DFT results

* hexagonal Hf4Ta3 intermetallic [P6/mmm]: r2SCAN heat of formation 0.1 eV/atom
* monoclinic aluminum silicide Al2Si [P21/m], spin-restricted: r2SCAN V/N 18 A^3/atom
* monoclinic rhodium vanadate (RhVO4) [P2/c]: r2SCAN net spin moment 0.0 μ_B/atom
* tetragonal Li4Mn8Fe3AlO16 [P-4m2]: HSE06 max. atomic moment 4.01 μ_B, saturation magnetization 0.15 T, energy change from FM to the most stable non-FM ordering -202 meV per magnetic atom
* trigonal nickel beryllium aluminum silicide Ni12Be5AlSi6 [P3]: r2SCAN B0 200 GPa
* Mg2MnWN4 [P63/mmc]: r2SCAN mass per unit volume 7.62 g/cm³, signed distance to the hull of all other phases (positive above) 0 meV atom⁻¹, E_coh 5.19 eV/atom, DOS at EF 0.02 per eV per atom
* tetragonal MnFe2Pd intermetallic [P4/nmm]: r2SCAN max. atomic moment 4.15 μ_B, saturation magnetization 1.28 T, unsigned degree of spin polarisation at EF 52 %, energy change from FM to the most stable non-FM ordering -51 meV per magnetic atom
* orthorhombic Mg4(CN2)N2 [Pnma]: r2SCAN heat of formation -0.8 eV/atom
* tetragonal Ta2VBi intermetallic [P4/mmm], spin-restricted: r2SCAN+rVV10 heat of formation 0.0 eV/atom
* Tl4Ca3O9 [Cm]: r2SCAN B0 116 GPa
* cubic Ta6Mn23 intermetallic [Fm-3m], double counting: fixed, bands: pbesol, kelvin: 600: PBEsol+DMFT at 600 K with a fixed double counting, paramagnetic Eg (DMFT, paramagnetic) 0.0 eV, maximum single-axis long-lived local moment of the paramagnetic phase from DMFT 2.18 μ_B, maximum root-mean-square z component of the instantaneous local moment in DMFT 2.87 μ_B
* trigonal Sr2YMn2FeO9 [P-3c1]: r2SCAN+U, harmonic lowest optical phonon frequency at Γ from r2SCAN+U (negative if imaginary) 47 cm^-1, max. phonon frequency at q = 0 (r2SCAN+U, without NAC) 712 cm^-1, lowest phonon frequency at cell-doubling wave vectors (r2SCAN+U, negative if imaginary) 48 cm^-1, r2SCAN+U most negative phonon frequency (0 if no imaginary modes) 0 cm^-1, maximum phonon frequency (r2SCAN+U) 728 cm^-1, average vibrational frequency from r2SCAN with a Hubbard U correction 335 cm^-1
* orthorhombic nickel palladium telluride NiPd7Te [Amm2]: r2SCAN heat of formation -0.1 eV/atom
* rock-salt strontium selenide, spin-restricted: r2SCAN mass per unit volume 4.48 g/cm³, E_coh 4.54 eV/atom [experimental value: SrSe (Fm-3m): density = 4.54 g/cm³, cohesive energy = 776 kJ/mol (heats of formation)]
* ScCo3B2 [P6/mmm]: r2SCAN mass per unit volume 6.67 g/cm³, signed distance to the hull of all other phases (positive above) 7 meV atom⁻¹, E_coh 5.56 eV/atom, DOS at EF 0.33 per eV per atom
* trigonal lanthanum yttrium copper oxide La2YCuO5 [P-3m1]: r2SCAN V/N 17 A^3/atom
* FeIrO3 [P63/mmc]: r2SCAN B0 214 GPa
* trigonal gadolinium magnesium oxide Gd2Mg2O5 [P-3m1]: r2SCAN heat of formation -3.3 eV/atom
* Fe2TiGa [Fm-3m], double counting: fixed, bands: pbesol, kelvin: 600: PBEsol+DMFT at 600 K with a fixed double counting, paramagnetic Eg (DMFT, paramagnetic) 0.0 eV, ratio of the DMFT effective mass to the band mass 1.67, Sommerfeld parameter γ per f.u. in dynamical mean-field theory (DMFT) 22.1 mJ/(mol K²), maximum single-axis long-lived local moment of the paramagnetic phase from DMFT 0.56 μ_B, maximum root-mean-square z component of the instantaneous local moment in DMFT 1.83 μ_B
* HfAl3Si [I-4m2]: r2SCAN mass per unit volume 5.67 g/cm³, signed distance to the hull of all other phases (positive above) 37 meV atom⁻¹, E_coh 4.68 eV/atom, DOS at EF 0.27 per eV per atom
* orthorhombic barium ruthenium fluoride BaRuF5 [P212121], gap: HSE06, wavelength: 589, thickness: 500: r2SCAN with independent particles and HSE06's gap, at 589 nm refractive index at 589 nm (for photon energies below the direct gap) 1.78, optical birefringence at λ = 589 nm (provided ħω is below the direct bandgap) 0.112
* rhombohedral Ca4MgCdNiS7 [R3m]: r2SCAN heat of formation -1.7 eV/atom
* monoclinic sodium silver iron sulfide NaAgFe2S4 [Pc]: r2SCAN B0 28 GPa
* monoclinic titanium tantalum nitride TiTa3N6 [Cm]: r2SCAN V/N 12 A^3/atom